DFT results

DFT-PBEsol predicts that Ta3RuC2 in P63/mmc has a density of 14.54 g/cm³, a mean distance to the nearest neighbour of 2.265 Å, a lattice constant a of 3.094 Å, a lattice constant c of 18.41 Å and a mean distance from the Ru site to its 12 nearest neighbours of 2.913 Å.

DFT-PBEsol gives Na5H7Se4O18 in P-1 (+2.4% biaxial strain in the (010) plane) a computed band gap of 3.3 eV.

Stillinger-Weber (force field) predicts that CdHgZnTe3 in P3m1 (remark: without LO-TO splitting) has a highest zone-center phonon of 263 cm-1.

HSE03 gives CuPt-ordered In2PAs in R3m (+3% biaxial strain in the (0001) plane) (remark: doubtful: the gap is so narrow that the bands may be crossed or inverted) a computed band gap of 0.1 eV.

HSE06@PBE predicts that CaZnAsI in Pmm2 has a computed smallest direct gap of 2.351 eV.

DFT-PBEsol gives D022 Pd3Ta in I4/mmm a bulk modulus of 240 GPa.

DFT-r2SCAN predicts that GeScBiTe4 in Cmme has a formation energy of -0.5 eV/atom.

When InF3 (R-3c) is measured, the band gap is 8.2 eV. PBE0 gives indium(III) fluoride in Pm-3m a computed smallest direct gap of 7.578 eV.

CHGNet 0.3.0 (machine-learned potential) gives CoWP in Pnma (-1% uniaxial strain along [010]) (remark: doubtful: it relaxed to a cell whose proportions differ from the given one's by over 8%) a volume of 12 Å³/atom.

revPBE gives TaVO5 in Cmmm (at 6 GPa) a density of states within about 0.4 eV of the Fermi level of 0.129 states/eV per atom.

DFT-PBEsol predicts that ZrTa2B3 in P-3m1 has a density of states within about 0.2 eV of the Fermi level of 0.263 states/eV per atom.

DFT-PBEsol predicts that In2PSb in R3m has a density of 5.322 g/cm³, a mean distance to the nearest neighbour of 2.637 Å, a lattice constant a of 4.379 Å, a lattice constant c of 43.10 Å and a mean distance from the P site to its 4 nearest neighbours of 2.612 Å.

DFT-PBEsol predicts that La4LuSc3O12 in P-1 (+1% uniaxial strain along [001]) has a volume of 14 Å³/atom.

MACE-MPA-0 (machine-learned potential) gives Ru2CoNi in R-3m (-2.4% biaxial strain in the (11-20) plane) an energy relative to the unstrained cell of 21.72 meV/atom and a mean in-plane stress, positive in tension of -11.96 GPa.

PET-MAD-S 1.6+D3(BJ) (machine-learned potential) predicts that anatase-type zirconium oxide (-3% biaxial strain in the (110) plane, other dimensions held) has an energy relative to the unstrained cell of 31.36 meV/atom and a mean in-plane stress, positive in tension of -12.41 GPa.

SCAN predicts that Sn2Pb3Si3 in R3m has a formation energy of 0.3 eV/atom.

PET-OMat-S (machine-learned potential) predicts that Zn2SnGeN4 in Pc (-1% uniaxial strain along [100]) has an energy relative to the unstrained cell of 1.036 meV/atom and a uniaxial stress, positive in tension of -2.581 GPa.

DFT-PBE gives a 2D form of lead monoxide an electron effective mass of 0.38 m_e.

DFT-r2SCAN gives Zr3GeO8 in Pmmm an electron effective mass of 0.39 m_e.

DFT-PBEsol predicts that HfZr2Se6 in P-3m1 has a density of 6.805 g/cm³, a mean distance to the nearest neighbour of 2.762 Å, a lattice constant a of 4.332 Å, a lattice constant c of 12.54 Å and a mean distance from the Se site to its 4 nearest neighbours of 2.823 Å.

DFT (LDA) predicts that HgCdSeTe in Pmm2 has a volume of 31 Å³/atom.

DFT-PBE predicts that HfZr2O6 in C2 (+2.4% uniaxial strain along [100]) (remark: doubtful) has a hole mass (harmonic mean over directions) of 2.184 m_e.

PET-OMat-S (machine-learned potential) predicts that PbSnSeTe in P4/mmm (+2.4% biaxial strain in the (001) plane) has a volume of 33 Å³/atom.

SevenNet-l3i5 (machine-learned potential) predicts that La2YAl3O9 in P-3m1 (+1.6% uniaxial strain along [11-20]) has a volume of 11 Å³/atom.